Simulation summary

harmonic transition-state theory on RPBE//rev-vdW-DF2 run on AlH(N(CH3)2)* → Al(N(CH3)2)* + H* on the Al/Rh-terminated RhAl(110) surface finished: log10 of the forward rate constant in s⁻¹ (200 °C) = 13.0, log10 of the forward rate constant in s⁻¹ (300 °C) = 13.0, log10 of the forward rate constant in s⁻¹ (400 °C) = 13.1, log10 of the backward rate constant in s⁻¹ (300 °C, per site at unit coverages) = 12.3
DFT-LDA run on perovskite SrTiO3:Ba (1 Ba_Sr per 4 f.u.), Pm phase, (001) thin film with +3% in-plane biaxial strain, axes apc ≤ bpc (remark: the same calculation in PBEsol on the r2SCAN+rVV10 structure missed its lab check; for one orientation of the dopants) finished: optical permittivity along a = 5.57, optical permittivity along b = 5.57, optical permittivity along c = 6.07